{"formula": "AgCo(SeO3)2", "sg": "Pna2_1", "xc": "r2SCAN+U", "occupation n_4d per Ag atom": 9.9, "band center ε_4d − E_VBM of occupied Ag states [eV]": -1.71, "occupation n_3d per Co atom": 7.1, "band center ε_3d − E_VBM of occupied Co states [eV]": -2.63, "occupation n_4p per Se atom": 2.1, "band center ε_4p − E_VBM of occupied Se states [eV]": -5.61}
{"formula": "La3Cr2CmV2O12", "sg": "Pmm2", "xc": "r2SCAN+U", "occupation number n_6d per Cm atom": 1.1, "occupied Cm 6d band center relative to the VBM [eV]": -4.92, "occupation number n_5f per Cm atom": 7.1, "occupied Cm 5f band center relative to the VBM [eV]": -3.06, "occupation n_3d per V atom": 3.1, "band center ε_3d − E_VBM of occupied V states [eV]": -2.67}
{"formula": "MgZrTi3S8", "sg": "R-3m", "xc": "r2SCAN meta-GGA", "occupation n_4d per Zr atom": 2.7, "occupation n_3d per Ti atom": 2.6, "band center ε_3d − EF of occupied Ti states [eV]": -3.35, "occupation n_3p per S atom": 4.7, "band center ε_3p − EF of occupied S states [eV]": -3.69}
{"formula": "DyMn6Sn6", "sg": "P6/mmm", "xc": "r2SCAN meta-GGA", "occupation n_5d per Dy atom": 2.4, "band center ε_5d − EF of occupied Dy states [eV]": -2.56, "occupation n_3d per Mn atom": 5.7, "band center ε_3d − EF of occupied Mn states [eV]": -2.79, "occupation n_5s per Sn atom": 1.5, "band center ε_5s − EF of occupied Sn states [eV]": -7.70}
{"formula": "Mg14GaSb", "sg": "Amm2", "xc": "r2SCAN meta-GGA", "occupation n_4s per Ga atom": 1.8, "band center ε_4s − EF of occupied Ga states [eV]": -5.82, "occupation n_4p per Ga atom": 3.1, "band center ε_4p − EF of occupied Ga states [eV]": -2.91, "occupation n_5s per Sb atom": 1.9, "band center ε_5s − EF of occupied Sb states [eV]": -9.74}
{"formula": "ZrTiMnIr", "sg": "F-43m", "xc": "r2SCAN meta-GGA", "occupation n_4d per Zr atom": 3.2, "band center ε_4d − EF of occupied Zr states [eV]": -3.11, "occupation n_3d per Ti atom": 2.8, "band center ε_3d − EF of occupied Ti states [eV]": -2.49, "occupation n_3d per Mn atom": 6.0, "band center ε_3d − EF of occupied Mn states [eV]": -1.50}
{"formula": "Zr4AgAuN2", "sg": "Amm2", "xc": "r2SCAN meta-GGA", "occupation n_4d per Zr atom": 2.8, "band center ε_4d − EF of occupied Zr states [eV]": -2.74, "occupation n_4d per Ag atom": 9.7, "band center ε_4d − EF of occupied Ag states [eV]": -5.24, "occupation n_5d per Au atom": 9.5, "band center ε_5d − EF of occupied Au states [eV]": -4.92}
{"formula": "Ca2ScIrO6", "sg": "C2/m", "xc": "r2SCAN meta-GGA", "occupation n_3d per Sc atom": 1.3, "band center ε_3d − EF of occupied Sc states [eV]": -4.20, "occupation n_5d per Ir atom": 6.3, "band center ε_5d − EF of occupied Ir states [eV]": -4.76, "occupation n_2p per O atom": 5.1, "band center ε_2p − EF of occupied O states [eV]": -3.80}
{"formula": "Li2PbSiSe2S2", "sg": "C2", "xc": "r2SCAN meta-GGA", "occupation n_3p per S atom": 4.9, "band center ε_3p − E_VBM of occupied S states [eV]": -2.41}
{"formula": "Rb2La2CeS6", "sg": "C2/m", "xc": "r2SCAN+rVV10", "occupation n_4p per Rb atom": 6.0, "band center ε_4p − E_VBM of occupied Rb states [eV]": -9.76, "occupation n_5d per La atom": 1.7, "occupation n_4f per La atom": 0.2, "band center ε_4f − E_VBM of occupied La states [eV]": -0.61, "occupation n_5d per Ce atom": 2.1}
{"formula": "Sc2Co5InB2", "sg": "P4/mbm", "xc": "r2SCAN meta-GGA", "occupation n_3d per Sc atom": 1.9, "band center ε_3d − EF of occupied Sc states [eV]": -2.28, "occupation n_3d per Co atom": 7.9, "band center ε_3d − EF of occupied Co states [eV]": -1.91, "occupation n_5s per In atom": 1.1, "band center ε_5s − EF of occupied In states [eV]": -6.58}
{"formula": "Cs3La2ScSe6", "sg": "C2/m", "xc": "r2SCAN+rVV10", "occupation n_4p per Se atom": 4.9, "band center ε_4p − E_VBM of occupied Se states [eV]": -1.24}
{"formula": "Rb2RuTe3O12", "sg": "R-3m", "xc": "r2SCAN meta-GGA", "occupation n_4p per Rb atom": 6.0, "band center ε_4p − E_VBM of occupied Rb states [eV]": -9.82, "occupation n_4d per Ru atom": 5.8, "band center ε_4d − E_VBM of occupied Ru states [eV]": -3.49, "occupation n_5s per Te atom": 0.7, "band center ε_5s − E_VBM of occupied Te states [eV]": -11.13}
{"formula": "La2PdPt3Ga4", "sg": "P-4m2", "xc": "r2SCAN meta-GGA", "occupation n_5d per Pt atom": 8.9, "band center ε_5d − EF of occupied Pt states [eV]": -3.57, "occupation n_4s per Ga atom": 1.2, "band center ε_4s − EF of occupied Ga states [eV]": -6.73, "occupation n_4p per Ga atom": 2.1, "band center ε_4p − EF of occupied Ga states [eV]": -3.10}
{"formula": "Pt5ZnAs", "sg": "P4/mmm", "xc": "r2SCAN meta-GGA", "occupation n_4p per As atom": 3.5, "band center ε_4p − EF of occupied As states [eV]": -5.43}
{"formula": "La2CoGa", "sg": "Cmcm", "xc": "r2SCAN meta-GGA", "occupation n_5d per La atom": 2.3, "band center ε_5d − EF of occupied La states [eV]": -1.77, "occupation n_4f per La atom": 0.2, "band center ε_4f − EF of occupied La states [eV]": -1.29, "occupation n_3d per Co atom": 7.9, "band center ε_3d − EF of occupied Co states [eV]": -1.88}
{"formula": "Ti2Mn3Ru", "sg": "P6_3/mmc", "xc": "r2SCAN meta-GGA", "occupation n_3d per Ti atom": 2.8, "band center ε_3d − EF of occupied Ti states [eV]": -1.66, "occupation n_3d per Mn atom": 5.8, "band center ε_3d − EF of occupied Mn states [eV]": -2.51, "occupation n_4d per Ru atom": 7.4, "band center ε_4d − EF of occupied Ru states [eV]": -2.94}
{"formula": "C12H20N4O12P4", "sg": "P-1", "xc": "r2SCAN+rVV10", "occupation n_2p per O atom": 5.0, "band center ε_2p − E_VBM of occupied O states [eV]": -2.42, "occupation n_2p per N atom": 3.7, "band center ε_2p − E_VBM of occupied N states [eV]": -5.89}
{"formula": "TaV2Sb", "sg": "Ama2", "xc": "r2SCAN meta-GGA", "occupation n_5d per Ta atom": 4.3, "band center ε_5d − EF of occupied Ta states [eV]": -2.20, "occupation n_3d per V atom": 4.1, "band center ε_3d − EF of occupied V states [eV]": -1.45, "occupation n_5s per Sb atom": 1.4, "band center ε_5s − EF of occupied Sb states [eV]": -10.98}
{"formula": "Ca2Au6Ge3", "sg": "P-62m", "xc": "r2SCAN meta-GGA", "occupation n_5d per Au atom": 9.7, "band center ε_5d − EF of occupied Au states [eV]": -4.95, "occupation n_4s per Ge atom": 1.6, "band center ε_4s − EF of occupied Ge states [eV]": -9.12, "occupation n_4p per Ge atom": 3.4, "band center ε_4p − EF of occupied Ge states [eV]": -3.68}
{"formula": "Ni3RhPd", "sg": "P-1", "xc": "r2SCAN meta-GGA", "occupation n_3d per Ni atom": 8.7, "band center ε_3d − EF of occupied Ni states [eV]": -2.17, "occupation n_4d per Rh atom": 8.3, "band center ε_4d − EF of occupied Rh states [eV]": -3.00, "occupation n_4d per Pd atom": 9.3, "band center ε_4d − EF of occupied Pd states [eV]": -3.55}
{"formula": "Ti2Fe3Ge", "sg": "P63/mmc", "xc": "r2SCAN meta-GGA", "occupation n_3d per Ti atom": 2.9, "band center ε_3d − EF of occupied Ti states [eV]": -1.96, "occupation n_3d per Fe atom": 6.8, "band center ε_3d − EF of occupied Fe states [eV]": -2.62, "occupation n_4s per Ge atom": 1.4, "band center ε_4s − EF of occupied Ge states [eV]": -9.89}
{"formula": "Tl2ThTeO6", "sg": "Fm-3m", "xc": "r2SCAN meta-GGA", "occupation n_5f per Th atom": 0.7, "band center ε_5f − E_VBM of occupied Th states [eV]": -2.77, "occupation n_5s per Te atom": 0.7, "band center ε_5s − E_VBM of occupied Te states [eV]": -9.76, "occupation n_5p per Te atom": 1.2, "band center ε_5p − E_VBM of occupied Te states [eV]": -5.81}
{"formula": "NaAg2ICl6", "sg": "P1", "xc": "r2SCAN+rVV10", "occupation n_4d per Ag atom": 9.9, "band center ε_4d − E_VBM of occupied Ag states [eV]": -2.14, "occupation n_5p per I atom": 4.0, "occupation n_3p per Cl atom": 5.5, "band center ε_3p − E_VBM of occupied Cl states [eV]": -2.83}
{"formula": "LaVB4", "sg": "P6/mmm", "xc": "r2SCAN meta-GGA", "occupation n_5d per La atom": 2.2, "band center ε_5d − EF of occupied La states [eV]": -2.98, "occupation n_4f per La atom": 0.3, "band center ε_4f − EF of occupied La states [eV]": -1.66, "occupation n_3d per V atom": 3.8, "band center ε_3d − EF of occupied V states [eV]": -3.04}
{"formula": "Gd2Mn3Cu9P7", "sg": "P-6", "xc": "r2SCAN meta-GGA", "occupation n_5d per Gd atom": 2.3, "occupation n_4f per Gd atom": 7.1, "band center ε_4f − EF of occupied Gd states [eV]": -5.62, "occupation n_3d per Mn atom": 5.6, "band center ε_3d − EF of occupied Mn states [eV]": -3.54, "occupation n_3d per Cu atom": 9.7}
{"formula": "CaCoF5", "sg": "C2/m", "xc": "r2SCAN+U", "occupation n_3d per Co atom": 6.6, "band center ε_3d − E_VBM of occupied Co states [eV]": -4.05, "occupation n_2p per F atom": 5.7, "band center ε_2p − E_VBM of occupied F states [eV]": -1.91}
{"formula": "La2Pd4ZnAs3", "sg": "P-4m2", "xc": "r2SCAN meta-GGA", "occupation n_3d per Zn atom": 10, "band center ε_3d − EF of occupied Zn states [eV]": -7.60, "occupation n_4s per As atom": 1.6, "band center ε_4s − EF of occupied As states [eV]": -11.67, "occupation n_4p per As atom": 3.7, "band center ε_4p − EF of occupied As states [eV]": -3.74}
{"formula": "Mg2Ir2Sn", "sg": "Immm", "xc": "r2SCAN meta-GGA", "occupation n_5d per Ir atom": 8.4, "band center ε_5d − EF of occupied Ir states [eV]": -2.68, "occupation n_5s per Sn atom": 1.5, "band center ε_5s − EF of occupied Sn states [eV]": -8.37, "occupation n_5p per Sn atom": 3.0, "band center ε_5p − EF of occupied Sn states [eV]": -4.20}
{"formula": "Ti3Ni12Al", "sg": "P4/mmm", "xc": "r2SCAN meta-GGA", "occupation n_3d per Ti atom": 3.0, "band center ε_3d − EF of occupied Ti states [eV]": -2.82, "occupation n_3d per Ni atom": 8.9, "band center ε_3d − EF of occupied Ni states [eV]": -2.11, "occupation n_3p per Al atom": 2.5, "band center ε_3p − EF of occupied Al states [eV]": -4.29}
{"formula": "Ta2WMo2Si3", "sg": "Ibam", "xc": "r2SCAN meta-GGA", "occupation n_3p per Si atom": 2.8, "band center ε_3p − EF of occupied Si states [eV]": -4.38}
{"formula": "ordered Cs0.5K0.5SnSb", "sg": "P3m1", "xc": "r2SCAN+rVV10", "occupation n_5p per Cs atom": 5.9, "band center ε_5p − E_VBM of occupied Cs states [eV]": -10.13, "occupation n_3p per K atom": 6.0, "band center ε_3p − E_VBM of occupied K states [eV]": -15.14, "occupation n_5s per Sn atom": 1.6, "band center ε_5s − E_VBM of occupied Sn states [eV]": -6.99}